First-principles data

crystal & symmetry & system & functional & density of states within about 0.2 eV of the Fermi level [states/eV per atom] & mean Fermi velocity [10⁵ m/s] \\
\hline
ZrPt & Pmma & keeping the TiPt lattice & DFT (LDA) & 0.707 & 4.904 \\